DFT results

Formula & Symmetry & Case & Method & Remark & Result \\
\hline
tetragonal BaMgBiF & P4/nmm, No. 129 & Bi monovacancy (V$_{Bi}$), growth conditions most conducive to defect formation & r2SCAN+rVV10 with HSE06 band edges & - & defect formation energy of the +2 charge state for E$_{F}$ at the valence band edge 0.26 eV; defect formation energy of the +1 charge state for E$_{F}$ at the valence band edge 0.33 eV; defect formation energy of the 0 charge state for E$_{F}$ at the valence band edge 1.46 eV; defect formation energy of the -1 charge state for E$_{F}$ at the valence band edge 3.01 eV; defect formation energy of the -2 charge state for E$_{F}$ at the valence band edge 5.02 eV \\
HP3-SiS$_{2}$ & - & S_Si + Si_S antisite pair, charge: 0 & r²SCAN & - & swap energy ΔE$_{swap}$ for two nearby atoms 6.51 eV \\
rhombohedral MgGa$_{2}$Se$_{2}$S$_{2}$ & R-3m, No. 166 & F on the Se site (F$_{Se}$), growth conditions most conducive to defect formation & r2SCAN+rVV10 with HSE06 band edges & - & defect formation energy of the +1 charge state for E$_{F}$ at the valence band edge 1.37 eV; defect formation energy of the -1 charge state for E$_{F}$ at the valence band edge 4.33 eV \\
monoclinic Sc$_{6}$Sb$_{5}$Se(1 3 1) surface & C2/m, No. 12 & Sc$_{6}$Sb$_{5}$Se-terminated, with Sc$_{6}$Sb$_{5}$Se beneath & r²SCAN & - & work function 3.96 eV \\
hexagonal BN & - & B–Mg defect pair (B$_{N}$–Mg$_{B}$) & HSE06 & - & metastable (-1/-2) level relative to the valence band maximum 5.23 eV; metastable (-1/-2) level's depth below the conduction band minimum 0.32 eV \\
cubic Ru$_{2}$HfSi & Fm-3m, No. 225 & Sb on the Si site (Sb$_{Si}$), growth conditions most conducive to defect formation & r2SCAN with HSE06 band edges & - & formation energy ΔE$_{f}$ with the Fermi level at the center of the bandgap 0.78 eV \\
Cs2CdSn3Se8 & P212121 & Li on Cd's site & r2SCAN+rVV10 with HSE06 band edges & further charges may be stable & number of singly occupied orbitals in the 0 charge state 1; number of singly occupied orbitals in the -1 charge state 0.00 \\
tetragonal Ca$_{3}$Mn$_{2}$O$_{6}$(0 0 1) surface & I4/mmm, No. 139 & O-terminated, with Ca beneath, from the bulk band edges & r2SCAN+U & - & VBM depth below vacuum 4.61 eV \\